Simulation summary

When neutral $\mathrm{Vac_{Zn}}$ in Y$_{3}$PdZn$_{3}$Si$_{2}$ (space group P31m) (pure-element reservoirs, 27-atom supercell) is calculated with PET-OMAD-S (machine-learned potential), the ΔE$_{f}$ is 1.68 eV.

When neutral $\mathrm{Ga_{Zn}}$ (site 2 of 2) in Zn$_{3}$GaO$_{4}$ (space group I-42m) (calculated in a cell of 32 atoms) is calculated with DFT-HSE06, the DOS within ~0.4 eV of E$_{F}$ is 0.100 states/eV per atom.

When Mn$_{2}$Co$_{3}$PtNi$_{2}$ (space group Cmmm) is calculated with r2SCAN+rVV10, the DOS within ~0.4 eV of E$_{F}$ is 0.689 states/eV per atom, the degree of spin polarisation around E$_{F}$ is -50.04 % and the maximum spin magnetic moment on a single atom is 3.697 μ_B.

When the (10-10) face of MgZrSe$_{2}$ (space group P6$_{3}$/mmc) (9.6 Å thick film) is calculated with DFT-PBEsol, the work function φ is 3.89 eV.

We ran PET-OMat-S (machine-learned potential) on $\mathrm{Fe_{Ru}}$ (next to 4 Al and 4 Ti) in Ti$_{3}$Ru$_{4}$Al (space group Pmmm) (on 1 of 16 sublattice sites) and found that its energy of substitution is 0.71 eV.

When neutral $\mathrm{Vac_{Ga}}$ (site 4 of 5) in Ga$_{5}$AlP$_{3}$Sb$_{3}$ (space group Pmm2) (calculated in a cell of 24 atoms) is calculated with r2SCAN+D3(BJ) (remark: doubtful: the moment doesn't fit the electron count, so bands are partly filled on this k-mesh), the total magnetic moment per cell is 1.719 μ_B and the maximum spin magnetic moment on a single atom is 0.275 μ_B.

When $\mathrm{Co_{Ni}}$ in epsilon-FeSi-type NiSi (25% Co doping) is calculated with DFT-HSE06, the DOS within ~0.4 eV of E$_{F}$ is 0.178 states/eV per atom.

When $\mathrm{N_{S}}$ (next to 2 Mn and 1 Ni) in MnNiS$_{4}$ (space group Imma) (6.25% N doping) is calculated with PBEsol+DMFT (remark: not the ground state), the largest long-lived d-shell local moment in the paramagnetic state is 2.871 μ_B and the instantaneous d-shell moment (maximum over sites) is 3.156 μ_B.